Calculated properties

Calculations on InAlSb2 (space group Pmm2) with PET-OMAD-S (machine-learned potential) yield an atomic volume of 31.7 Å³/atom.

Calculations on γ-H2CdO2 (ε_biax = +3% in the (001) plane) with DFT (PBEsol) yield a lowest zone-center optical phonon frequency (negative if imaginary) of 70.61 cm^-1, a relative permittivity ε_r (electronic contribution, averaged over directions) of 3.628 and a zero-frequency electronic refractive index (directional average) of 1.905. Experiment gives unstrained H2CdO2 (P-3m1) a refractive index of 1.7 (at 589 nm, along c).

With hybrid DFT (HSE06), we obtain for Hf2MoAg (space group P4/mmm) a DOS within ~0.2 eV of E_F of 0.621 states/eV per atom and a mean magnitude of the group velocity on the Fermi surface of 4.914 10⁵ m/s.

Calculations on chalcopyrite BeSiN2 (space group I-42d) (at 10 GPa) with DFT (r2SCAN) yield a lowest zone-center optical phonon frequency (negative if imaginary) of 459.3 cm^-1, a lattice thermal conductivity (κ_xx + κ_yy + κ_zz)/3 at room temperature of 228.6 W m⁻¹ K⁻¹, an in-plane (⊥ c) lattice thermal conductivity at room temperature of 215.8 W m⁻¹ K⁻¹, a lattice thermal conductivity in the c direction at room temperature of 254.1 W m⁻¹ K⁻¹ and an isotopically pure lattice thermal conductivity κ_pure at room temperature, averaged over x, y and z of 241.2 W m⁻¹ K⁻¹.